First-principles data

- amorphous SiO2 with 4.1 OH/nm², reaction O-[C3H9Si]* + Ni(dmap)2 → O-Ni(dmap)* + [C3H9Si]dmap (Ni(dmap)2 = bis(1-dimethylamino-2-propoxo)nickel) at a full inhibitor layer of (dimethylamino)trimethylsilane (bound by SiMe3(NMe2) + H* → SiC3H9* + C2H7N; 2.8 per nm²), less one molecule per cell,, supercell area of 1.45 nm²: r2SCAN+rVV10 (remark: one patch of a glass that a learned potential made; the slab has a lower form) shorter of the two reacting Si-O distances at the TS 1.76 Å, TS Si···O distance, longer reacting contact 2.41 Å, shorter of the two reacting Ni-O distances at the TS 1.89 Å, TS Ni···O distance, longer reacting contact 3.39 Å, r‡(Ni–N) for the reacting atoms 1.93 Å